Calculated properties

Ca4AuAl (P21/m) was studied in DFT (r2SCAN), where its V_zz at the Al nucleus equals 0.98 ×10²¹ V/m², its aluminum electric field gradient (EFG) asymmetry parameter equals 0.96, its absolute value of the nuclear quadrupole coupling constant of aluminum equals 3.47 MHz and its max. NQR freq. (Al) equals 0.923 MHz.

Fe(BF4)3 (P63/m) was studied in r2SCAN+U+rVV10, where its V_zz at the Fe nucleus equals -5.30 ×10²¹ V/m², its iron electric field gradient (EFG) asymmetry parameter equals 0.00, its V_zz at the B nucleus equals -1.37 ×10²¹ V/m², its boron electric field gradient (EFG) asymmetry parameter equals 0.58, its absolute value of the nuclear quadrupole coupling constant of boron equals 1.35 MHz and its max. NQR freq. (B) equals 0.710 MHz.

Within DFT (r2SCAN), La6NRu2 (P2_1/c, no. 14) is found to have a V_zz at the Ru nucleus of 12.4 ×10²¹ V/m², a ruthenium electric field gradient (EFG) asymmetry parameter of 0.48, an absolute value of the nuclear quadrupole coupling constant of ruthenium of 138 MHz, a max. NQR freq. (Ru) of 39.8 MHz, a V_zz at the N nucleus of -0.67 ×10²¹ V/m² and a nitrogen electric field gradient (EFG) asymmetry parameter of 0.72.

Within r2SCAN+rVV10, C12H17FN2O3 (P-1) is found to have a V_zz at the F nucleus of 28.8 ×10²¹ V/m² and a fluorine electric field gradient (EFG) asymmetry parameter of 0.15.

Mg3Ta6O11 (P-3m1) was studied in DFT (r2SCAN), where its V_zz at the Ta nucleus equals -30.4 ×10²¹ V/m², its tantalum electric field gradient (EFG) asymmetry parameter equals 0.18, its absolute value of the nuclear quadrupole coupling constant of tantalum equals 2332 MHz and its max. NQR freq. (Ta) equals 498 MHz.

Within DFT (r2SCAN), YMg4Rh (Pmma) is found to have a V_zz at the Y nucleus of 4.74 ×10²¹ V/m², an yttrium electric field gradient (EFG) asymmetry parameter of 0.35, a V_zz at the Rh nucleus of -5.14 ×10²¹ V/m² and a rhodium electric field gradient (EFG) asymmetry parameter of 0.98.

GaRh6Ru (P4/mmm, no. 123) was studied in DFT (r2SCAN), where its V_zz at the Ru nucleus equals -0.49 ×10²¹ V/m², its ruthenium electric field gradient (EFG) asymmetry parameter equals 0.00, its absolute value of the nuclear quadrupole coupling constant of ruthenium equals 5.47 MHz, its max. NQR freq. (Ru) equals 1.64 MHz, its V_zz at the Ga nucleus equals 0.15 ×10²¹ V/m² and its gallium electric field gradient (EFG) asymmetry parameter equals 0.00.

Within DFT (r2SCAN), CaCd3O4 (Cmmm, no. 65) is found to have a V_zz at the Ca nucleus of 0.29 ×10²¹ V/m², a calcium electric field gradient (EFG) asymmetry parameter of 0.29, an absolute value of the nuclear quadrupole coupling constant of calcium of 0.286 MHz and a max. NQR freq. (Ca) of 0.061 MHz.

BrCl2Cs2IYb (I4mm, no. 107) was studied in r2SCAN+rVV10, where its V_zz at the Yb nucleus equals 2.55 ×10²¹ V/m², its ytterbium electric field gradient (EFG) asymmetry parameter equals 0.00, its V_zz at the I nucleus equals 6.70 ×10²¹ V/m², its iodine electric field gradient (EFG) asymmetry parameter equals 0.00, its absolute value of the nuclear quadrupole coupling constant of iodine equals 111 MHz and its max. NQR freq. (I) equals 33.4 MHz.

CuRbSSe2Zr (Cmcm, no. 63) was studied in DFT (r2SCAN), where its V_zz at the Rb nucleus equals 3.90 ×10²¹ V/m², its rubidium electric field gradient (EFG) asymmetry parameter equals 0.36, its absolute value of the nuclear quadrupole coupling constant of rubidium equals 12.6 MHz, its max. NQR freq. (Rb) equals 6.43 MHz, its V_zz at the Cu nucleus equals 2.04 ×10²¹ V/m² and its copper electric field gradient (EFG) asymmetry parameter equals 0.72.

ZrTi3Zn4 (P4/mmm) was studied in DFT (r2SCAN), where its V_zz at the Zr nucleus equals -2.37 ×10²¹ V/m², its zirconium electric field gradient (EFG) asymmetry parameter equals 0.00, its absolute value of the nuclear quadrupole coupling constant of zirconium equals 10.1 MHz, its max. NQR freq. (Zr) equals 3.03 MHz, its V_zz at the Zn nucleus equals 0.37 ×10²¹ V/m² and its zinc electric field gradient (EFG) asymmetry parameter equals 0.29.

MnNbRuTi (P4mm, no. 99) was studied in DFT (r2SCAN), where its V_zz at the Ru nucleus equals -0.31 ×10²¹ V/m², its ruthenium electric field gradient (EFG) asymmetry parameter equals 0.00, its absolute value of the nuclear quadrupole coupling constant of ruthenium equals 3.47 MHz and its max. NQR freq. (Ru) equals 1.04 MHz.

AgCrP2Se6 (C2, no. 5) was studied in r2SCAN+rVV10, where its V_zz at the Ag nucleus equals -1.37 ×10²¹ V/m², its silver electric field gradient (EFG) asymmetry parameter equals 0.47, its V_zz at the Cr nucleus equals -0.22 ×10²¹ V/m², its chromium electric field gradient (EFG) asymmetry parameter equals 0.17, its absolute value of the nuclear quadrupole coupling constant of chromium equals 0.780 MHz and its max. NQR freq. (Cr) equals 0.392 MHz.

Within DFT (r2SCAN), Mo4Nb2TaW2 (C2/m, no. 12) is found to have a V_zz at the Ta nucleus of 8.69 ×10²¹ V/m², a tantalum electric field gradient (EFG) asymmetry parameter of 0.10, an absolute value of the nuclear quadrupole coupling constant of tantalum of 666 MHz, a max. NQR freq. (Ta) of 143 MHz, a V_zz at the Nb nucleus of 3.24 ×10²¹ V/m² and a niobium electric field gradient (EFG) asymmetry parameter of 0.26.

Within DFT (r2SCAN), RhCuB (Fdd2) is found to have a V_zz at the Rh nucleus of -6.18 ×10²¹ V/m², a rhodium electric field gradient (EFG) asymmetry parameter of 0.92, a V_zz at the Cu nucleus of 2.64 ×10²¹ V/m², a copper electric field gradient (EFG) asymmetry parameter of 0.56, an absolute value of the nuclear quadrupole coupling constant of copper of 14.0 MHz and a max. NQR freq. (Cu) of 7.37 MHz.

Within r2SCAN+rVV10, Cd2SeTe2Zn (Cmc2_1, no. 36) is found to have a V_zz at the Cd nucleus of -1.09 ×10²¹ V/m², a cadmium electric field gradient (EFG) asymmetry parameter of 0.35, a V_zz at the Zn nucleus of -1.01 ×10²¹ V/m², a zinc electric field gradient (EFG) asymmetry parameter of 0.24, an absolute value of the nuclear quadrupole coupling constant of zinc of 2.99 MHz and a max. NQR freq. (Zn) of 0.887 MHz.